| formula | symmetry | functional | result |
|---|---|---|---|
| MgPt5Si | P4/mmm | r²SCAN | field gradient Vzz (Si) 0.70 ×10²¹ V/m² |
| AuCu9Pd2 | P4/mmm | r²SCAN | field gradient Vzz (Au) -1.41 ×10²¹ V/m²; field gradient's asymmetry (Au) 0.00 |
| PtIr2Mg3YLa2 | Amm2 | r²SCAN | field gradient Vzz (Ir) 17.1 ×10²¹ V/m²; field gradient's asymmetry (Ir) 0.65; quadrupole coupling size (Ir) 337 MHz; highest NQR line (Ir) 180 MHz; field gradient Vzz (Pt) 7.32 ×10²¹ V/m²; field gradient's asymmetry (Pt) 0.43 |
| ZnHgKRbAs2 | P3m1 | r²SCAN+rVV10 | field gradient Vzz (Hg) 57.3 ×10²¹ V/m²; field gradient's asymmetry (Hg) 0.00; quadrupole coupling size (Hg) 537 MHz; highest NQR line (Hg) 268 MHz |